- free-standing (101) slab of tetragonal (P42/nmc) Hf₀.₅Zr₀.₅O₂ with 6 cation layers, indexed on the 3.6 × 3.6 × 5.2 Å cell, Hf and Zr in alternate planes, clean, 2 Sm-for-Hf substitution and 1 O vacancy per surface cell of 45 Å², dopants in the middle layers: r2SCAN+rVV10 (remark: not checked against measurements; the doped film is only metastable) mean Δ bond vector, doped vs undoped, cation layer 1 from the surface, symmetrized over both faces 0.20 Å, mean Δ bond vector, doped vs undoped, cation layer 2 from the surface, symmetrized over both faces 0.29 Å, mean Δ bond vector, doped vs undoped, cation layer 3 from the surface, symmetrized over both faces 0.26 Å
- free-standing (101) slab of tetragonal (P42/nmc) HfO₂ with 6 cation layers, indexed with a = 3.6 Å, b = 3.6 Å, c = 5.2 Å, no adsorbates, Al-doped in the first cation layer, 2 Al on Hf sites and 1 O vacancy per 45 Å² cell: r2SCAN+rVV10 (remark: not checked against measurements; the doped film is only metastable) mean change on doping in the bond vectors of cation layer 1, counted from the face near the dopants 0.79 Å, mean change on doping in the bond vectors of cation layer 2, counted from the face near the dopants 0.29 Å, mean change on doping in the bond vectors of cation layer 3, counted from the face near the dopants 0.11 Å, mean change on doping in the bond vectors of cation layer 4, counted from the face near the dopants 0.04 Å, mean change on doping in the bond vectors of cation layer 5, counted from the face near the dopants 0.02 Å, mean change on doping in the bond vectors of cation layer 6, counted from the face near the dopants 0.01 Å
- isolated slab with 6 metal-atom layers built from bulk ferroelectric Pca21 Hf₀.₅Zr₀.₅O₂ in the (001) orientation, polar axis c, Hf and Zr in alternate planes, 1×2 cell, with 2 × (OH⁻ added on the positive face and H⁺ added on the negative face), doped with 1 La for Hf and 1 interstitial H per 53 Å² cell, dopants in the outermost cation layer at the polarization's negative face: r2SCAN+rVV10 (remark: not checked against measurements) average bond-vector change from doping in cation layer 1, counting from the positively polarized face 0.00 Å, average bond-vector change from doping in cation layer 2, counting from the positively polarized face 0.01 Å, average bond-vector change from doping in cation layer 3, counting from the positively polarized face 0.02 Å, average bond-vector change from doping in cation layer 4, counting from the positively polarized face 0.05 Å, average bond-vector change from doping in cation layer 5, counting from the positively polarized face 0.17 Å, average bond-vector change from doping in cation layer 6, counting from the positively polarized face 0.31 Å
- isolated slab with 6 metal-atom layers built from bulk ferroelectric Pca21 HfO₂ in the (100) orientation, polar c axis, 1×2 surface cell (51 Å²), unpassivated, 2 Gd_Hf + 1 V_O per cell, Gd in the surface cation layer: r2SCAN+rVV10 (remark: not checked against measurements; the doped film is only metastable) mean change on doping in the bond vectors of cation layer 1, counted from the face near the dopants 0.84 Å, mean change on doping in the bond vectors of cation layer 2, counted from the face near the dopants 0.24 Å, mean change on doping in the bond vectors of cation layer 3, counted from the face near the dopants 0.07 Å, mean change on doping in the bond vectors of cation layer 4, counted from the face near the dopants 0.02 Å, mean change on doping in the bond vectors of cation layer 5, counted from the face near the dopants 0.01 Å, mean change on doping in the bond vectors of cation layer 6, counted from the face near the dopants 0.00 Å